DFT results

compound	method	per-defect segregation energy [eV]	grain-boundary energy γGB [J m⁻²]	grain boundary expansion [angstrom]
Ru (11-23) grain boundary with substitutional S at the tight site	PET-MAD (a learned potential)	-1.76	0.601	0.633
(10-11) grain boundary in Ru with O substituted at the small-volume site (2× supercell)	PET-MAD (a learned potential)	-0.2	0.277	0.429
Σ5(210) grain boundary in copper with carbon occupying interstice 2 and sulfur replacing the host atom at the spacious site	PET-MAD (a learned potential)	-0.0369	0.889	2.01
S-doped Cu Σ27(115) grain boundary (open substitutional site, 3× cell)	PET-MAD (a learned potential)	-0.343	0.668	0.529
a (20-21) grain boundary in Ru with C in hole 1 and S for its roomy atom	PET-MAD (a learned potential)	-0.657	-0.0542	1.01
Cu Σ11(113) GB in a 4× cell with a tight-site vacancy and C dopants (interstitial site 1 plus loose substitutional site)	PET-MAD (a learned potential)	-0.581	0.133	0.625
Σ5(210) GB in Co with interstitial B at site 1 and substitutional B at the expanded site	PET-OMATPES (a learned potential)	-1.75	-2.57	0.860
(10-11) grain boundary in Ru with C in hole 1 and O in hole 3, in a 2-fold cell	PET-MAD (a learned potential)	-0.0719	0.311	0.673